Calculated properties

Task: estimate the r2SCAN+rVV10//rev-vdW-DF2 result for the reaction Rh(C2H4)2(Cp)* → Rh(cyclo[CCHCHCHCH])(C2H4)2* + H* on Rh(111) precovered with 5.1 H per nm² (1.57 nm² surface supercell) (remark: the same calculation in rev-vdW-DF2 missed its lab check on clean surfaces' barriers; any barrier to entering the layer is left out; the slab's lower magnetic state isn't used).
Answer: apparent activation barrier, referenced to the gas-phase reactant -1.12 eV

Q: What does LAK on r2SCAN geometries give for an In atom (bonded to 6 O; to 5 O without the defect; 3.84 Å from the defect) at interstitial H (charge -1; as H on metal; nearest metals Zn at 1.6 Å, Zn at 1.7 Å, In at 2.9 Å, In at 3.1 Å and Zn at 3.3 Å) in amorphous InGaZnO_x (In/Ga/Zn molar ratio 2/1/3) (remark: such values missed their lab check, which had only other elements; a learned potential made the glass; usually not the lowest form at this charge)?
A: The ¹¹⁵In NQCC (C_Q) is 163 MHz.

Task: estimate the rev-vdW-DF2 result for the band of the bend of OH bonded to Si (mixed with the Si-O stretch of OH bonded to Si; motion of the slab's own bonds; the 4th highest in wavenumber of 4 such; one mode per cell) at the reacting site after the step O-H* + O-MoCl4* → (O)2MoCl3* + HCl (earlier: MoCl5 binds at O-H and loses Cl as HCl) on OH-terminated amorphous SiO₂ (4.1 OH nm⁻²) (1.5 nm² supercell) (remark: not checked against measurements; one small patch, and a learned potential made the glass; the product may have lower forms).
Answer: integrated IR absorption intensity per cell, polarised along the surface normal 2.9 km/mol

Q: What does HSE06 give for O on the Se site (O_{Se}) in gamma-indium(II) selenide (R3m) (lattice site of multiplicity 3 and Wyckoff letter a, bonded to 3 In, bond lengths averaging 2.65 Å)?
A: The distance between O and its nearest neighbor In in the 0 charge state is 2.15 Å and the displacement of O from the lattice site in charge state 0 is 0.77 Å.

Q: What does r2SCAN+rVV10 give for Bi/GaS monolayer with one upper-face S monovacancy (one Bi atom, no substrate) (transition state for permeation through the layer)?
A: The height above the mid-plane of the sheet is -0.60 Å, the Bader charge of Bi is 0.76 e, the Hirshfeld moment on Bi is 0.27 μB, the total spin magnetic moment is 1 μB, the nearest-neighbour Bi–S distance is 2.60 Å and the nearest-neighbour Bi–Ga distance is 2.63 Å.

Task: estimate the optB88-vdW//rev-vdW-DF2 result for the H-transfer step from adsorbed BHCl to the Cu(111) surface, BHCl* → BCl* + H* (remark: the same calculation in rev-vdW-DF2 missed its lab check).
Answer: activation barrier relative to the adsorbed reactant 0.40 eV

Task: estimate the rev-vdW-DF2 result for an adlayer of NO on Si-terminated C54-TiSi2(111) (1.36 nm² cell) (remark: the surface itself rearranges; at best metastable in rev-vdW-DF2; lies above a mixture of thinner and denser layers in rev-vdW-DF2).
Answer: φ (coverage 7.3 nm⁻²) 5.59 eV and q_Bader per adsorbate (average, 7.3 nm⁻²) -1.94 e

Q: What does transition-state theory on ωB97M-V//r2SCAN+rVV10 give for the reaction Si-H* + HfI4 → Si-HfI3* + HI on Si(100)-(2×1):H with one H per dimer atom (lateral cell area 1.18 nm², under 10 Pa of gas) (remark: r2SCAN+rVV10 missed its lab check on sticking probabilities; with estimated vibrations)?
A: The log10 of the forward rate constant from the adsorbed state (s⁻¹) at 250 °C is -4.1.